Computed values

Formula; Symmetry; Functional; Result
Mo1 O6 Sr2 V1; No. 65; r²SCAN+U; "b-axis hole mass mh,b 0.84 m_0; hole eff. mass (a direction) 1.2 m_0"
TlCaVS4; P21/m; r²SCAN+rVV10; ΔE(VB1–VB2) 0.02 eV